a-InGaZnO₄, O atom (bonded to 3 In and 1 Zn; 2.53 Å from the defect) at an O vacancy with one H 3.4 Å away (charge -1; as H on metal; the missing O was bonded to 3 In and 1 Ga; the metals nearest to the vacant site are Ga at 1.5 Å, Zn at 1.9 Å, Ga at 2.2 Å, Zn at 3.2 Å and Ga at 3.3 Å); r2SCAN meta-GGA (remark: such values missed their lab check; a learned potential made the glass; metals trap two of the electrons, and in HSE06 such forms are almost never as stable as charge +1); ¹⁷O NMR quadrupolar coupling parameter C_Q 3.06 MHz; asymmetry parameter η of the electric field gradient tensor 0.60
amorphous phase of In-Ga-Zn-O with 1:4:1 cation stoichiometry, O atom (bonded to 1 In, 1 Ga and 1 Zn; 3.29 Å from the defect) at an O vacancy (charge 0; the missing O was bonded to 1 In, 2 Ga and 1 Zn; nearest metals Ga at 1.5 Å, Zn at 1.8 Å, In at 2.3 Å, Ga at 2.8 Å and Zn at 3.1 Å); r2SCAN meta-GGA (remark: such values missed their lab check; a learned potential made the glass); ¹⁷O NMR quadrupolar coupling parameter C_Q 4.42 MHz; asymmetry parameter η of the electric field gradient tensor 0.61
a-In₂O₃, O atom (bonded to 4 In at 2.12 to 2.24 Å), melt-quench model no. 6, without defects; r2SCAN meta-GGA (remark: such values missed their lab check; a learned potential made the glass; the sign means little, as η is near 1); ¹⁷O NMR quadrupolar coupling parameter C_Q 2.36 MHz; asymmetry parameter η of the electric field gradient tensor 0.93
non-crystalline Ga-Zn oxide of metal composition Ga:Zn = 1:5, O atom (bonded to 1 Ga and 2 Zn; 3.12 Å from the defect) at an O vacancy (charge +2; the missing O was bonded to 1 Ga and 3 Zn; nearest metals Ga at 2.0 Å, Zn at 2.1 Å, Zn at 2.6 Å, Zn at 2.7 Å and Ga at 3.2 Å); r2SCAN meta-GGA (remark: such values missed their lab check; a learned potential made the glass; the sign means little, as η is near 1); ¹⁷O NMR quadrupolar coupling parameter C_Q 2.70 MHz; asymmetry parameter η of the electric field gradient tensor 0.94
non-crystalline In-Zn oxide of metal composition In:Zn = 2:1, O atom (bonded to 1 In and 3 Zn at 1.94 to 2.30 Å), melt-quench model no. 5, without defects; r2SCAN meta-GGA (remark: such values missed their lab check; a learned potential made the glass); ¹⁷O NMR quadrupolar coupling parameter C_Q -2.04 MHz; asymmetry parameter η of the electric field gradient tensor 0.55
amorphous Ga-Zn oxide (Ga:Zn = 2:1), O atom (bonded to 2 Ga and 1 Zn; 2.95 Å from the defect) at an O vacancy holding one H (charge -1; as H on metal; the missing O was bonded to 3 Ga; nearest metals Ga at 1.6 Å, Ga at 1.7 Å, Ga at 2.2 Å, Zn at 3.3 Å and Ga at 3.5 Å); r2SCAN meta-GGA (remark: such values missed their lab check; a learned potential made the glass; metals trap two of the electrons; the sign means little, as η is near 1); ¹⁷O NMR quadrupolar coupling parameter C_Q 5.60 MHz; asymmetry parameter η of the electric field gradient tensor 0.98
non-crystalline Ga-Zn oxide of metal composition Ga:Zn = 1:1, O atom (bonded to 1 Ga and 2 Zn; to 1 Ga and 3 Zn without the defect; 1.96 Å from the defect) at interstitial H (charge +1; as a hydroxyl; nearest metals Ga at 2.4 Å, Ga at 2.5 Å, Ga at 2.6 Å, Zn at 2.9 Å and Zn at 3.1 Å); HSE06 on r²SCAN geometries (remark: such values missed their lab check; a learned potential made the glass; includes a lasting rearrangement of the glass); ¹⁷O NMR quadrupolar coupling parameter C_Q -4.57 MHz
amorphous phase of In-Ga-Zn-O with 10:1:1 cation stoichiometry, O atom (bonded to 3 In and 1 Zn; 3.40 Å from the defect) at an O vacancy holding one H (charge +1; as H on metal; the missing O was bonded to 3 In and 1 Zn; nearest metals In at 2.2 Å, In at 2.3 Å, Zn at 2.7 Å, In at 2.7 Å and Zn at 3.6 Å); HSE06 on r²SCAN geometries (remark: such values missed their lab check; a learned potential made the glass); ¹⁷O NMR quadrupolar coupling parameter C_Q 2.41 MHz
amorphous phase of In-Ga-Zn-O with 1:3:6 cation stoichiometry, O atom (bonded to 2 Ga and 1 Zn; 3.32 Å from the defect) at two interstitial H from a split H2 (charge 0; as one H on metal and a hydroxyl; the metals nearest to either H are Zn at 1.7 Å, Zn at 1.8 Å, Ga at 2.3 Å, Zn at 2.5 Å and In at 2.7 Å); r2SCAN meta-GGA (remark: such values missed their lab check; a learned potential made the glass); ¹⁷O NMR quadrupolar coupling parameter C_Q 5.43 MHz; asymmetry parameter η of the electric field gradient tensor 0.66
amorphous phase of In-Ga-Zn-O with 2:1:3 cation stoichiometry, O atom (bonded to 2 Ga and 2 Zn; 3.99 Å from the defect) at an O vacancy holding one H (charge -1; as H on metal; the missing O was bonded to 2 In, 1 Ga and 1 Zn; nearest metals In at 1.8 Å, In at 2.2 Å, Ga at 2.4 Å, Zn at 2.8 Å and Zn at 3.4 Å); HSE06 on r²SCAN geometries (remark: such values missed their lab check; a learned potential made the glass; it may ionize in a larger cell; metals trap two of the electrons, and in HSE06 such forms are almost never as stable as charge +1; includes a lasting rearrangement of the glass); ¹⁷O NMR quadrupolar coupling parameter C_Q 2.23 MHz
non-crystalline In-Zn oxide of metal composition In:Zn = 1:3, O atom (bonded to 3 In and 2 Zn; 3.21 Å from the defect) at an O vacancy holding one H (charge +1; as H on metal; the missing O was bonded to 1 In and 3 Zn; nearest metals Zn at 1.7 Å, Zn at 2.2 Å, In at 2.2 Å, Zn at 2.5 Å and Zn at 3.2 Å); r2SCAN meta-GGA (remark: such values missed their lab check; a learned potential made the glass); ¹⁷O NMR quadrupolar coupling parameter C_Q -2.33 MHz; asymmetry parameter η of the electric field gradient tensor 0.89
non-crystalline In-Ga oxide of metal composition In:Ga = 1:2, O atom (bonded to 2 In and 1 Ga; 2.77 Å from the defect) at interstitial H (charge -1; as H on metal; nearest metals Ga at 1.6 Å, Ga at 2.0 Å, Ga at 2.9 Å, Ga at 3.0 Å and In at 3.1 Å); LAK on r²SCAN geometries (remark: such values missed their lab check; a learned potential made the glass; usually not the lowest form at this charge); ¹⁷O NMR quadrupolar coupling parameter C_Q 4.77 MHz
amorphous In-Ga-Zn oxide (In:Ga:Zn = 2:3:1), O atom (bonded to 2 In and 2 Ga at 1.86 to 2.23 Å), defect-free, quenched sample 4; r2SCAN meta-GGA (remark: such values missed their lab check; a learned potential made the glass; the sign means little, as η is near 1); ¹⁷O NMR quadrupolar coupling parameter C_Q 2.47 MHz; asymmetry parameter η of the electric field gradient tensor 0.91
amorphous In-Ga-Zn oxide (In:Ga:Zn = 1:1:4), O atom (bonded to 2 Ga and 1 Zn; 2.95 Å from the defect) at an O vacancy (charge 0; the missing O was bonded to 1 In, 1 Ga and 2 Zn; nearest metals Ga at 1.6 Å, Zn at 1.7 Å, In at 2.1 Å, Zn at 2.6 Å and Ga at 3.3 Å); r2SCAN meta-GGA (remark: such values missed their lab check; a learned potential made the glass); ¹⁷O NMR quadrupolar coupling parameter C_Q 3.63 MHz; asymmetry parameter η of the electric field gradient tensor 0.78
non-crystalline In-Ga oxide of metal composition In:Ga = 2:1, O atom (bonded to 4 In; 3.40 Å from the defect) at an O vacancy holding one H (charge -1; as H on metal; the missing O was bonded to 4 In; nearest metals In at 2.1 Å, In at 2.2 Å, In at 2.3 Å, In at 2.4 Å and Ga at 2.7 Å); LAK on r²SCAN geometries (remark: such values missed their lab check; a learned potential made the glass; it may ionize in a larger cell; metals trap two of the electrons, and in HSE06 such forms are almost never as stable as charge +1); ¹⁷O NMR quadrupolar coupling parameter C_Q 1.92 MHz
non-crystalline Ga-Zn oxide of metal composition Ga:Zn = 1:2, O atom (of a hydroxyl; neighbours Ga at 1.94 Å (which has 3 O), Zn at 2.10 Å (4 O), Zn at 2.12 Å (4 O); H at 0.981 Å; 0.98 Å from the defect) at interstitial H (charge -1; as a hydroxyl; nearest metals Zn at 2.4 Å, Zn at 2.5 Å, Ga at 2.6 Å, Zn at 2.7 Å and Ga at 3.2 Å); HSE06 on r²SCAN geometries (remark: such values missed their lab check; a learned potential made the glass; the structure isn't a minimum in HSE06; metals trap two of the electrons, and in HSE06 such forms are almost never as stable as charge +1; includes a lasting rearrangement of the glass); ¹⁷O NMR quadrupolar coupling parameter C_Q -5.78 MHz; asymmetry parameter η of the electric field gradient tensor 0.51
amorphous Ga-Zn oxide (Ga:Zn = 5:1), O atom (bonded to 2 Ga and 1 Zn; 3.67 Å from the defect) at interstitial H (charge -1; as H on metal; nearest metals Ga at 1.6 Å, Ga at 2.3 Å, Ga at 2.8 Å, Ga at 2.9 Å and Zn at 3.0 Å); HSE06 on r²SCAN geometries (remark: such values missed their lab check; a learned potential made the glass; usually not the lowest form at this charge); ¹⁷O NMR quadrupolar coupling parameter C_Q 5.28 MHz
amorphous phase of In-Ga-Zn-O with 1:1:2 cation stoichiometry, O atom (bonded to 4 In; 3.23 Å from the defect) at an O vacancy holding two H (charge +2; as one H on metal and a hydroxyl; the missing O was bonded to 1 Ga and 2 Zn; nearest metals Ga at 1.9 Å, Zn at 2.0 Å, Zn at 2.5 Å, Ga at 3.3 Å and Zn at 3.4 Å); r2SCAN meta-GGA (remark: such values missed their lab check; a learned potential made the glass); ¹⁷O NMR quadrupolar coupling parameter C_Q -3.70 MHz; asymmetry parameter η of the electric field gradient tensor 0.20
non-crystalline In-Ga oxide of metal composition In:Ga = 1:5, O atom (bonded to 1 In and 2 Ga; 3.74 Å from the defect) at interstitial H (charge +1; as a hydroxyl; nearest metals Ga at 2.4 Å, Ga at 2.5 Å, Ga at 2.6 Å, In at 2.8 Å and Ga at 2.8 Å); LAK on r²SCAN geometries (remark: such values missed their lab check; a learned potential made the glass); ¹⁷O NMR quadrupolar coupling parameter C_Q 4.72 MHz
amorphous phase of In-Ga-Zn-O with 3:1:1 cation stoichiometry, O atom (bonded to 2 In and 1 Zn at 2.00 to 2.12 Å), melt-quench model no. 7, without defects; HSE06 on r²SCAN geometries (remark: such values missed their lab check; a learned potential made the glass); ¹⁷O NMR quadrupolar coupling parameter C_Q 5.67 MHz
a-Ga₂O₃, O atom (bonded to 3 Ga; 3.66 Å from the defect) at an O vacancy holding one H (charge -1; as H on metal; the missing O was bonded to 3 Ga; nearest metals Ga at 1.9 Å, Ga at 1.9 Å, Ga at 2.0 Å, Ga at 2.6 Å and Ga at 3.2 Å); r2SCAN meta-GGA (remark: such values missed their lab check; a learned potential made the glass; metals trap two of the electrons); ¹⁷O NMR quadrupolar coupling parameter C_Q 6.18 MHz; asymmetry parameter η of the electric field gradient tensor 0.16
non-crystalline In-Zn oxide of metal composition In:Zn = 5:1, O atom (bonded to 3 In at 2.06 to 2.13 Å), melt-quench model no. 6, without defects; HSE06 on r²SCAN geometries (remark: such values missed their lab check; a learned potential made the glass); ¹⁷O NMR quadrupolar coupling parameter C_Q 4.08 MHz
amorphous phase of In-Ga-Zn-O with 1:2:1 cation stoichiometry, O atom (bonded to 1 In, 1 Ga and 2 Zn; 2.78 Å from the defect) at an O vacancy holding one H (charge -1; as H on metal; the missing O was bonded to 1 In, 1 Ga and 1 Zn; nearest metals In at 1.6 Å, Zn at 1.9 Å, Ga at 2.1 Å, Ga at 3.1 Å and Ga at 3.3 Å); LAK on r²SCAN geometries (remark: such values missed their lab check; a learned potential made the glass; it may ionize in a larger cell; metals trap two of the electrons, and in HSE06 such forms are almost never as stable as charge +1; includes a lasting rearrangement of the glass); ¹⁷O NMR quadrupolar coupling parameter C_Q 3.16 MHz
non-crystalline In-Zn oxide of metal composition In:Zn = 1:5, O atom (bonded to 4 Zn at 1.92 to 1.99 Å), melt-quench model no. 5, without defects; HSE06 on r²SCAN geometries (remark: such values missed their lab check; a learned potential made the glass); ¹⁷O NMR quadrupolar coupling parameter C_Q -1.45 MHz
amorphous In-Ga-Zn oxide (In:Ga:Zn = 3:2:1), O atom (bonded to 4 In; 2.77 Å from the defect) at an O vacancy holding one H (charge +1; as H on metal; the missing O was bonded to 3 In; nearest metals In at 2.0 Å, In at 2.5 Å, In at 3.2 Å, In at 3.3 Å and Ga at 3.5 Å); r2SCAN meta-GGA (remark: such values missed their lab check; a learned potential made the glass); ¹⁷O NMR quadrupolar coupling parameter C_Q -2.69 MHz; asymmetry parameter η of the electric field gradient tensor 0.34
amorphous phase of In-Ga-Zn-O with 2:1:2 cation stoichiometry, O atom (bonded to 2 In and 1 Zn; 2.03 Å from the defect) at interstitial H (charge -1; as a hydroxyl; nearest metals Zn at 2.4 Å, In at 2.5 Å, Zn at 2.7 Å, In at 2.9 Å and In at 3.0 Å); r2SCAN meta-GGA (remark: such values missed their lab check; a learned potential made the glass; it may ionize in a larger cell; metals trap two of the electrons, and in HSE06 such forms are almost never as stable as charge +1); ¹⁷O NMR quadrupolar coupling parameter C_Q 5.26 MHz; asymmetry parameter η of the electric field gradient tensor 0.38